- Cu5Au2Pd4 (space group #12), (1 0 0) facet, 6.4 Å thick: hybrid DFT (HSE06) (remark: doubtful: it includes the strain energy of another functional's geometry) γ_surf 1.48 J m⁻²
- ZnIr2Sc3 (space group #123), (1 0 1) facet, 6.1 Å thick: DFT (PBEsol) γ_surf 2.10 J m⁻²